{"formula": "rutile (TiO₂)", "xc": "r2SCAN", "remark": "doubtful", "CBM effective mass [m_e]": 0.93, "measured": "TiO2 (anatase, I41/amd): electron mass 1 m_e (smallest effective mass, slightly oxygen-deficient)"}
{"formula": "Al5InN6", "sg": "P31m", "xc": "HSE06", "calculated E_g (direct) [eV]": 4.198}